Compound & Space group & Case & Functional & Remark & Result \\
\hline
C & Fd-3m & interstitial vanadium (V, which isn't a vacancy), in the lowest form on its migration path & DFT-HSE06 & the same calculation in r2SCAN missed its lab check & minimum principal component of the elastic dipole tensor, charge state +1, Fermi level at the valence band maximum (positive for expansion) 21.3 eV; intermediate principal value of the force dipole tensor (elastic dipole, positive for dilation of the crystal) in the +1 charge state, EF at the valence band top 21.3 eV; largest principal value of the elastic dipole tensor in charge state +1 with the Fermi level at the VBM (positive for lattice expansion) 115.2 eV \\
[WO2(C2HO4)(C2O4)(H2O)]⁻(aq) & - & distorted octahedral, singlet, ligand bound by 3 carboxyl O, protonated at carboxyl O; ligand, in any protonation state: oxalate & B3LYP-D4/C-PCM with no outer waters & - & maximum harmonic frequency ω_max 3786 cm^-1 \\